AlVO4 in Cmcm was studied in DFT-HSE06, where its theoretical energy band gap equals 4.74 eV.
Within DFT-r2SCAN, MgTiN2 in R-3m is found to have a G of 170 GPa and a modulus of elasticity in tension of 405 GPa.
Within r2SCAN's bands fitted to HSE06's (with spin-orbit coupling), HgTe5 in P3221 (temperature: 300, bands: hse06, carriers: electrons, doping: 19) is found to have an input bandgap (HSE06+SOC) of 1.15 eV.
Within r2SCAN+rVV10, PrNdTe2 in P-3m1 is found to have an atomic volume of 32.7 Å^3/atom.
LiMnN2 in I-42d was studied in DFT-r2SCAN, where its E_f equals -0.41 eV per atom.
Within r2SCAN with spin-orbit coupling, Ba8Bi3C6H6Te3I4F15 in P3 is found to have a proportion of Rashba-type spin texture at the CB edge calculated with r²SCAN of 100 %, a fraction of the CBM spin texture along a single axis (r2SCAN) of 50 %, a r²SCAN-calculated overall uniaxial share of spin polarisation at the conduction band edge of 50 % and a valence-band-edge valley splitting calculated with r²SCAN of 0.000 meV.
Within DFT-r2SCAN, NiGeSe in P213 is found to have a mass per unit volume of 7.15 g/cm3, a formation energy with respect to competing phases of 37 meV per atom, an E_coh of 3.98 eV per atom and a density of states at the Fermi level of 0.12 per eV per atom.
Gd2Fe3Ni7 in P2/m was studied in DFT-r2SCAN, where its G equals 67 GPa and its modulus of elasticity in tension equals 174 GPa.
Within DFT-r2SCAN, GaAsO4 in I41md is found to have a mass per unit volume of 6.05 g/cm3, a formation energy with respect to competing phases of 54 meV per atom and an E_coh of 4.44 eV per atom. Experiment gives GaAsO4 (hexagonal, P3121) a density of 4.2 g/cm³ (calculated from X-ray cell).
Within DFT-r2SCAN, Pb2HfGeO6 in R3m is found to have a bulk modulus of 161 GPa.
Al6As4O15 in P-1 was studied in DFT-r2SCAN, where its magnetization M equals 0.00 μ_B/atom.
ordered K0.5Na0.5SbO3 in R-3 (wavelength: 248, thickness: 2000, diameter: 50, bias: 3, gap: HSE06, bands: semilocal) was studied in HSE06, with r2SCAN's spin-orbit correction, where its theoretical absorber energy bandgap (Eg) in the photodiode equals 3.99 eV.
Within optB86b-vdW, Sb2Te5 in R-3m is found to have a mass per unit volume of 6.58 g/cm3 and a density of states at the Fermi level of 0.627 per eV per atom.
Within DFT-r2SCAN, K2LiSi4As5Te2 in Cmc21 is found to have a G of 18 GPa and a modulus of elasticity in tension of 46 GPa.
Within DFT-r2SCAN, the (110) surface of ThFe4Sb12 in Im-3 (no spin) is found to have an ionization energy of 4.78 eV.
TiO2 in C2/m was studied in DFT-HSE06, where its theoretical lowest direct bandgap equals 4.67 eV. Experimentally, TiO2 (anatase, I41/amd) has a smallest direct gap of 3.5 eV.